| Crystal | Space group | System | Functional | Remark | Result |
|---|---|---|---|---|---|
| amorphous oxide of In and Zn in the atomic ratio 5:1 | - | O atom (neighbours Zn at 1.89 Å (which has 4 O), In at 2.07 Å (5 O), In at 2.14 Å (5 O), In at 2.34 Å (4 O); 2.79 Å from the defect) at an O vacancy (charge 0; the missing O was bonded to 3 In; nearest metals In at 1.5 Å, In at 1.9 Å, In at 2.7 Å, In at 2.8 Å and Zn at 2.9 Å), 1 eV broadening, energy scale calibrated to ZnO's measured peak | r²SCAN with a full core hole | not checked against measurements; a learned potential made the glass | O K-edge absorption cross section at the 1st of 2 peaks 1.02 Mb; σ_abs at O K-edge peak 2 of 2 0.68 Mb |
| wurtzite beryllia | - | sulfur interstitial migration, path: the lowest for long-range travel, charge -2 | GGA-PBEsol | not checked against measurements | lowest principal value of the migration dipole tensor, P_saddle − ⟨P_ground⟩ with the ground state averaged over its orientations (positive when it dilates the lattice) -7.6 eV; middle principal value of the elastic dipole difference between the transition state and the orientational average of the ground state, positive for expansion -3.3 eV; highest principal value of the activation elastic dipole tensor (saddle point minus orientation-averaged ground state, positive for expansion) 22.7 eV |
| GaAl3P4 | P-43m | Zn on Ga's site, an ordered alloy, with the pure elements as reservoirs | rev-vdW-DF2 with HSE06 band edges | not checked against measurements | formation energy ΔE_f with the Fermi level at the center of the bandgap 0.58 eV; thermodynamically stable charge state at E_F = E_VBM + E_g/2 -1 e |
| ruthenium metal (Ru) | P63/mmc, #194 | substitutional-interstitial Ni-O pair (Ni on the Ru site), 96-site supercell, 1.79 Å apart, sharing no host neighbours, O beside 3 Ru | PBEsol on rescaled r²SCAN geometries | not checked against measurements | binding energy E_b (positive values indicate an attractive interaction) 0.353 eV |
| C2H5-covered Al-terminated Ni2Al3(10-11) | - | 1.21 nm² cell | rev-vdW-DF2 | - | work function of the adsorbate-covered surface at 4.1 per nm² 4.20 eV; average Bader charge per adsorbate at a coverage of 4.1 nm⁻² -0.73 e; work function of the adsorbate-covered surface at 5.0 per nm² 4.07 eV; average Bader charge per adsorbate at a coverage of 5.0 nm⁻² -0.72 e; work function of the adsorbate-covered surface at 5.8 per nm² 4.17 eV; average Bader charge per adsorbate at a coverage of 5.8 nm⁻² -0.71 e |
| hydroxylated monoclinic ZrO2(-111) surface (4.5 bridging OH/nm²) | - | N atom (in C2H6NZr; bonded to 2 C and Zr) of the adsorbed product of the step O-H* + (O)2Zr(NMe2)2* → (O)3Zr(NMe2)* + HNMe2 (earlier: Zr(NMe2)4 binds at O-H and loses NMe2 as HNMe2, then the grafted group loses NMe2 as HNMe2 to another O-H), coverage 0.75 per nm² | r²SCAN ΔSCF on r²SCAN+rVV10 geometries | not checked against measurements; the product may have lower forms | change in N 1s binding energy from that of N bonded to 2 C and Zr in tetrakis(dimethylamino)zirconium vapour -0.88 eV; initial-state N 1s binding-energy shift vs. N bound to 2 C and Zr in Zr(NMe2)4(g) -0.09 eV; final-state contribution to the N 1s core-level shift vs. N bonded to 2 C and Zr in gas-phase Zr(NMe2)4 -0.79 eV |
| a-SiO2 with 2.1 OSiMe3/nm² and 2.1 OH/nm² | - | etch step (*O)3Si(OH) + HF(g) + H2O(g) → (*O)2SiF(OH) + *OH + H2O(g) (HF breaking the Si-O back bond, with H2O as the proton's relay), at the Si that starts bonded to O at 1.60, O at 1.61, O at 1.62 and O at 1.65 Å, whose 1.61 Å bond breaks, 1.45 nm² cell | rev-vdW-DF2//r²SCAN+rVV10 | r2SCAN+rVV10 missed its lab check on barriers; a higher saddle may lie on the way; a lower path may exist; one patch of a glass that a learned potential made; one site of one small amorphous model; the product is barely a minimum | E(TS) − E(adsorbed products) 0.02 eV |
| subsurface B_i in NiAl(100) (Al termination) | - | 1.5 B atoms/nm², most stable site 2.15 to 4.3 Å deep | rev-vdW-DF2 | this method missed its lab check on pure metals; run without spin, though it may be magnetic | energy relative to adsorbed B 2.44 eV |
| HfO2(-111) (monoclinic, clean surface) | - | one impact of a neutral 5 eV Cl atom, incident along the normal, on a line that passes 0.80 Å from O 1.2 Å below the top and 1.59 Å from Hf 1.2 Å below the top, slab at 0 K | r²SCAN+rVV10 on r²SCAN geometries | not checked against measurements; one trajectory, not a mean | net energy change after the Cl impact: relaxed slab with the Cl plus whatever left it at rest, minus pristine slab plus free Cl -1.54 eV |
| amorphous In-Ga-Zn oxide (In:Ga:Zn = 2:3:1) | - | O atom (bonded to 2 In and 2 Ga; 3.49 Å from the defect) at an O vacancy holding one H (charge -1; as H on metal; the missing O was bonded to 2 In, 1 Ga and 1 Zn; nearest metals In at 1.7 Å, Zn at 2.2 Å, Ga at 2.3 Å, In at 3.1 Å and Ga at 3.4 Å) | HSE06 on r²SCAN geometries | such values missed their lab check; a learned potential made the glass; it may ionize in a larger cell; metals trap two of the electrons, and in HSE06 such forms are almost never as stable as charge +1 | ¹⁷O quadrupole coupling constant (C_Q) 3.75 MHz |
| polar o-ZrO2 with 6.25% of the cations replaced by Sn | - | (111) film at +2% biaxial strain, one quasi-random Zr30Sn2O64 cell, single domain, axis 1 the long one and 3 along the polarization as counted from fluorite | GGA-PBEsol | not checked against measurements | C44 76 GPa; C55 55 GPa; C66 97 GPa |
| Ir(CH2CHCH2)3* → Ir(CH2CHCH2)2* + CH2CHCH2* on CH3C/Ir(111) (CH3C precoverage = 3.7 nm⁻²) | - | 1.61 nm² cell | optB88-vdW//rev-vdW-DF2 | the same calculation in rev-vdW-DF2 missed its lab check on clean surfaces' barriers; it binds differently on the clean surface; the clean surface's cell may differ in width; the clean surface's value is doubtful | ΔE_TS relative to the clean surface (gas-phase reference for both) 1.41 eV |
| pristine Co(0001) | - | F atom (bonded to W) of intact adsorbed WF6, coverage 1.19 per nm² | PBEsol ΔSCF on r²SCAN+rVV10 geometries | its lab check passed, but had no case like this; partly dissociated, with a bond stretched by over 18% | F 1s binding energy (referenced to the Fermi level, calibrated to one measured line) 683.86 eV |
| amorphous In-Ga oxide (In:Ga = 3:1) | - | In atom (bonded to 6 O; 3.33 Å from the defect) at interstitial H (charge -1; as H on metal; nearest metals In at 1.8 Å, In at 1.9 Å, In at 2.9 Å, In at 3.2 Å and In at 3.3 Å) | r²SCAN | not checked against measurements; a learned potential made the glass; usually not the lowest form at this charge; without the cell's charged background, about 0.2 eV higher per unit of positive charge; with the core hole its sign may differ | In 1s BE shift (initial state only) vs. mean In BE of the defect-free film -0.39 eV; In 1s BE shift (initial state only, same atom, defective minus pristine) 0.02 eV |
| gas-phase reaction Hf(CH3O)(MeCp)2(CH3) + cyclo[OSiH2OSiH2OSiH2] → Hf(OSiH2OSiH2OSiH2(cyclo[C(CH3)CHCHCHCH]))(CH3O)(MeCp)(CH3) | - | second reactant: a molecular model of a siloxane ring of three Si; surface modeled: silica | ωB97X-D3(BJ) | - | Hirshfeld charge on Hf in the product 0.69 e; product Hirshfeld net charge on the reaction-site Si 0.41 e |
| *CH2F2 → *CHF2 + *H over Rh(100) | - | - | harmonic transition-state theory on rev-vdW-DF2 | this method missed its lab check on barriers | log10 of the rate constant of the forward reaction in s⁻¹ at 200 °C 7.6; log10 of the rate constant of the forward reaction in s⁻¹ at 300 °C 8.4; log10 of the rate constant of the forward reaction in s⁻¹ at 400 °C 8.9; log₁₀(k_−1/s⁻¹), reverse step, per site with θ = 1 for each reacting adsorbate, T = 300 °C 5.3; log10 of the probability of reaction per surface impingement from the gas at 300 °C -4.7 |